DFT results

Task: estimate the LAK on r2SCAN geometries result for an In atom (bonded to 5 O at 1.98 to 2.47 Å) in amorphous In-Ga-Zn-O (In:Ga:Zn = 2:3:1) (no defects, quench #6) (remark: such values missed their lab check, which had only other elements; a learned potential made the glass).
Answer: ¹¹⁵In nuclear quadrupole coupling constant (C_Q) -399 MHz

Task: estimate the rev-vdW-DF2 result for Pt(CH3)(cod) adsorbed on Pt(111) (cod: 1,5-cyclooctadiene).
Answer: q_Bader(ads) 0.49 e, ΔΦ upon adsorption (1 adsorbate per 1.69 nm²) -1.22 eV and highest harmonic wavenumber of the adsorbate 3059 cm⁻¹

Q: What does r2SCAN+rVV10 give for Cl on Al sites at the coincidence-matched interface of bilayer graphene with NiAl(110) (solute density one per 1.04 nm², 9:20 coincidence cell, 30° rotation, graphene strained by 0.8% and -1.2%) (remark: not checked against measurements; an idealized interface, with no sites tried inside the graphene; the solute relaxes over 1 Å off that site)?
A: The lowest segregation energy, referenced to a substitutional site in bulk NiAl (negative values favour segregation) is -3.34 eV.

Q: What does r²SCAN give for an O atom (bonded to 2 In and 1 Ga; 3.20 Å from the defect) at an O vacancy holding one H (charge +1; as H on metal; the missing O was bonded to 4 In; nearest metals In at 2.2 Å, In at 2.2 Å, In at 2.4 Å, In at 2.6 Å and In at 3.6 Å) in amorphous In-Ga mixed oxide with a molar In-to-Ga ratio of 2:1 (remark: not checked against measurements; a learned potential made the glass; without the cell's charged background, about 0.2 eV higher per unit of positive charge; with the core hole its sign may differ)?
A: The initial-state O 1s binding energy relative to the average for oxygen in the defect-free film is -0.41 eV and the initial-state ΔBE(O 1s) vs. the same atom without the defect is 0.14 eV.

Q: What does PBEsol ΔSCF on r2SCAN+rVV10 geometries give for an N atom (bonded to H and 2 C, and to Hf of the surface; donating an H bond to O) of intact adsorbed HNMe2 on fluorinated m-HfO₂(001) with 7.6 bridging F/nm² (coverage = 0.95/nm2) (remark: its lab check passed, but had no case like this; one of several forms of this termination; the surface is metastable, as it has a lower form)?
A: The N 1s core ionization energy (relative to the vacuum level of the surface with no adsorbate, calibrated using one experimental peak) is 405.65 eV.

Q: What does HSE06 ΔSCF on r2SCAN geometries give for an In atom (neighbours O at 2.05, 2.12, 2.15 and 2.22 Å; H at 1.89 Å; nearest metal In at 3.13 Å; 1.89 Å from the defect) at an O vacancy holding one H (charge +1; as H on metal; the missing O was bonded to 3 In and 1 Zn; nearest metals In at 2.0 Å, Zn at 2.2 Å, In at 2.2 Å, In at 2.7 Å and Zn at 3.3 Å) in amorphous In-Zn mixed oxide with a molar In-to-Zn ratio of 2:1 (remark: not checked against measurements; a learned potential made the glass; without the cell's charged background, about 0.2 eV higher per unit of positive charge)?
A: The XPS chemical shift ΔEb of the In 3d level relative to its mean in the defect-free film is 0.14 eV.

Q: What does ωB97M-V/SMD//B3LYP-D4 give for the first transition state in the aqueous cleavage of the Si-Ge bond of Si(OH)3-GeH3 (a cluster model of SiGe) by F⁻ with NH4⁺ (3 further explicit waters, etchant at 1 mol/L, its parts already together, associative path; at this point: Si-F forms)?
A: The bond order (Wiberg) of the Si–Ge linkage to the departing fragment is 0.88, the partial charge on the central Si from IAO population analysis is 1.57 e, the leaving-germanium IAO charge is 0.14 e and the forming-bond Si–F Wiberg index is 0.20.

Q: What does HSE give for beryllium substituting for lead in PbZrO₃ (Pbam) (Wyckoff site 4g, coordinated by 4 O atoms, average bond length 2.50 Å) (remark: a charge may not be stable; a lower state may be missing; the host's gap is unsure)?
A: The (0/2-) thermodynamic transition level below the conduction band edge is 0.20 eV.

Task: estimate the PBE0-D3(BJ)/SMD//B3LYP-D4 result for Si-N bond breaking in silicon nitride (modeled by the cluster Si(NH₂)(OH)₂-NHSiH₃) by an aqueous etchant of HF plus HCl (1 M pre-complexed etchant, +3 explicit H2O, associative route) (remark: this method missed its lab check; probably overstates the barrier, as another protonated group would leave first; rough, as its top isn't a saddle; ωB97M-V's Si-N barriers are far below those from measured etch rates).
Answer: Δ‡G at 25 °C (greatest increase from the reactants or any preceding local minimum) 21.1 kJ mol⁻¹ and per-bond log10 TST rate (rate in s⁻¹) for 1 M preassociated etchant at T = 25 °C 9.1

Task: estimate the r2SCAN+rVV10 result for layered hexagonal AlN alloyed with Mg and Ti (8.33% and 8.33% of the cation sublattice, respectively), flat layers imposed (in-plane cell vectors of the wurtzite phase's (0001) plane scaled by +1% biaxial strain, one special quasi-random Al₄₀Mg₄Ti₄N₄₈ cell).
Answer: Q_Bader(Al), mean 2.53 e, Q_Bader(Mg), mean 1.70 e, Q_Bader(Ti), mean 2.05 e and Q_Bader(N), mean -2.42 e

Q: What does HSE give for Pt on Zn's site in wurtzite ZnO (P63mc) (charge -1, spin 1/2, about Cs symmetry, nucleus: Zn with 4 O at 1.96 to 1.97 Å, 5.02 Å from the atom with the most spin) (remark: the isotropic part lacks core polarization)?
A: The principal component of A(⁶⁷Zn) with the smallest absolute value is 5.89 MHz, the zinc-67 hyperfine interaction along the principal axis of intermediate coupling strength is 6.01 MHz and the ⁶⁷Zn HFC tensor eigenvalue of greatest magnitude is 7.47 MHz.

Q: What does transition-state theory on PBEsol with r2SCAN+rVV10's prefactor give for a lone Ru ad-atom on Mo(211) (remark: the same calculation in r2SCAN+rVV10 missed its lab check on barriers; the prefactor is assumed, and may be tenfold off)?
A: The Γex per path for adatom exchange with a surface atom at 25 °C is 2.8e-11 s⁻¹, the Γex per path for adatom exchange with a surface atom at 100 °C is 1.1e-06 s⁻¹, the Γex per path for adatom exchange with a surface atom at 250 °C is 0.21 s⁻¹ and the Γex per path for adatom exchange with a surface atom at 400 °C is 180 s⁻¹.

Q: What does r²SCAN give for an O atom (neighbours In at 2.15 Å (which has 5 O), In at 2.19 Å (6 O), In at 2.19 Å (6 O), In at 2.38 Å (6 O); 3.39 Å from the defect) at an O vacancy holding one H (charge +1; as H on metal; the missing O was bonded to 2 In and 1 Zn; nearest metals Zn at 1.9 Å, In at 2.2 Å, In at 2.6 Å, Zn at 2.7 Å and In at 3.3 Å) in amorphous In-Zn mixed oxide with a molar In-to-Zn ratio of 5:1 (remark: such values missed their lab check; a learned potential made the glass; includes a lasting rearrangement of the glass)?
A: The C_Q (e²qQ/h) of ¹⁷O is -1.75 MHz and the asymmetry ηQ of the quadrupole coupling tensor is 0.19.

Task: estimate the HSE06 on r2SCAN geometries result for a Zn atom (neighbours O at 1.98, 2.00 and 2.00 Å; H at 1.65 Å; nearest metal In at 2.94 Å; 1.65 Å from the defect) at interstitial H (charge -1; as H on metal; nearest metals Zn at 1.7 Å, Ga at 2.0 Å, Zn at 2.0 Å, Ga at 3.1 Å and Zn at 3.2 Å) in amorphous In-Ga-Zn-O (In:Ga:Zn = 2:1:2) (remark: such values missed their lab check; a learned potential made the glass; usually not the lowest form at this charge).
Answer: ⁶⁷Zn NQCC (C_Q) -15.6 MHz and asymmetry ηQ of the quadrupole coupling tensor 0.64

Q: What does LAK on r2SCAN geometries give for an O atom (bonded to 2 Ga and 1 Zn; 2.99 Å from the defect) at an O vacancy (charge +2; the missing O was bonded to 3 Ga; nearest metals Ga at 2.0 Å, Ga at 2.2 Å, Ga at 2.2 Å, Ga at 3.1 Å and Ga at 3.6 Å) in amorphous Ga-Zn mixed oxide with a molar Ga-to-Zn ratio of 5:1 (remark: such values missed their lab check; a learned potential made the glass)?
A: The C_Q (e²qQ/h) of ¹⁷O is 5.07 MHz.

Task: estimate the HSE06 on r2SCAN geometries result for an O atom (bonded to 1 In, 1 Ga and 1 Zn; 3.32 Å from the defect) at interstitial H (charge -1; as a hydroxyl; nearest metals Ga at 2.3 Å, Zn at 2.5 Å, In at 2.6 Å, In at 2.8 Å and Zn at 2.8 Å) in amorphous In-Ga-Zn-O (In:Ga:Zn = 3:1:2) (remark: such values missed their lab check; a learned potential made the glass; it may ionize in a larger cell; metals trap two of the electrons, and in HSE06 such forms are almost never as stable as charge +1).
Answer: C_Q (e²qQ/h) of ¹⁷O 4.27 MHz

Q: What does r2SCAN+rVV10 on r2SCAN geometries give for interstitially incorporated Ni in H-containing amorphous SiBCN (8% H) (total charge 0, sample mean over the set of cells) (remark: not checked against measurements; the glass is a bond-switching model; the guest binds to a flaw of the glass in some cells; a lower path may be missing)?
A: The barrier to diffuse 10 Å from its lowest-energy site is 2.78 eV.

Q: What does r2SCAN on HSE06 geometries give for the aluminum-magnesium pair (Al_Si–Mg_Si) in beta-Si₃N₄ (charge 0, spin 1/2, about C1 symmetry, nucleus: N with 2 Si at 1.73 Å and 1 Mg at 2.05 Å, with the most spin)?
A: The CQ(¹⁴N) is 2.72 MHz and the ∫(ρ↑ − ρ↓) dV over the atom's Voronoi cell is 0.516 electrons.

Task: estimate the r²SCAN result for an O atom (bonded to 1 Ga and 2 Zn; 3.29 Å from the defect) at interstitial H (charge -1; as a hydroxyl; nearest metals Ga at 2.4 Å, Zn at 2.6 Å, Zn at 2.7 Å, Zn at 3.1 Å and Ga at 3.2 Å) in amorphous Ga-Zn mixed oxide with a molar Ga-to-Zn ratio of 2:1 (remark: not checked against measurements; a learned potential made the glass; metals trap two of the electrons; without the cell's charged background, about 0.2 eV higher per unit of positive charge; with the core hole its sign may differ).
Answer: initial-state O 1s binding energy relative to the average for oxygen in the defect-free film -0.81 eV and initial-state ΔBE(O 1s) vs. the same atom without the defect -0.09 eV

Task: estimate the r2SCAN+rVV10 result for perovskite BaTiO3 with 1 Cd for Ba in 8 formula units (stress-free, space group Cm) (remark: not checked against measurements; functionals give different space groups).
Answer: average Ba–ligand bond length 2.821 angstrom, minimum first-shell bond length R_min of Ba 2.731 angstrom, ECoN(Ba) 11.8, maximum displacement d_max of Ba from its ideal site 0.16 angstrom, average Cd–ligand bond length 2.522 angstrom and minimum first-shell bond length R_min of Cd 2.392 angstrom

Task: estimate the harmonic transition-state theory on rev-vdW-DF2 result for the reaction Ru(dmbd)(CO)2* → Ru(CO)2* + dmbd* on Al/Ru-terminated RuAl(110) (dmbd: 2,3-dimethylbutadiene) (remark: this method missed its lab check on barriers; the saddle is mainly another motion than the bond's breaking).
Answer: log₁₀ of the forward rate constant kf (s⁻¹) at 200 °C 0.7, log₁₀ of the forward rate constant kf (s⁻¹) at 300 °C 2.6, log₁₀ of the forward rate constant kf (s⁻¹) at 400 °C 4.0 and log₁₀(k_−1/s⁻¹), reverse step, per site with θ = 1 for each reacting adsorbate, T = 300 °C 1.8

Task: estimate the PBEsol ΔSCF on r2SCAN+rVV10 geometries result for an N atom (bonded to C and Ta, and to Ru of the surface) of intact adsorbed Ta(NtBu)(NEt2)3 on bare Ru(0001) (coverage 0.63 per nm²) (remark: its lab check passed, but had no case like this).
Answer: N 1s core-level binding energy relative to EF (calibrated against one experimental peak) 396.98 eV

Task: estimate the PBEsol ΔSCF on r2SCAN+rVV10 geometries result for an Al atom (in CH3AlClO3; bonded to C and Cl, and to 3 O of the surface) of the adsorbed product of the step O-AlMeCl* + O3 → O-AlCl(CH2-OOOH)* (earlier: AlMe2Cl monomer binds at O-H and loses Me as CH4) on hydroxylated α-Al₂O₃(0001) surface with 15.3 bridging OH groups per nm² (coverage = 0.73/nm2) (remark: its lab check passed, but had no case like this; the product may have lower forms).
Answer: ΔBE(Al 2p3/2) vs. the substrate peak 0.54 eV

Q: What does r2SCAN on HSE06 geometries give for the aluminum-tungsten pair (Al_Hf–W_Hf) in ordered Hf₀.₅Zr₀.₅O₂ (Pc) (polar orthorhombic phase, Hf and Zr in alternate (001) planes, charge -2, spin 3/2, about C1 symmetry, nucleus: Zr with 7 O at 2.04 to 2.24 Å, 3.39 Å from the atom with the most spin) (remark: hardly checked against measurements for such a metal; the isotropic part is numerically unsure by about 3 MHz; the isotropic part lacks core polarization; in a test radical the isotropic part was over 25% off the all-electron value)?
A: The isotropic component of the ⁹¹Zr hyperfine tensor is -5.52 MHz.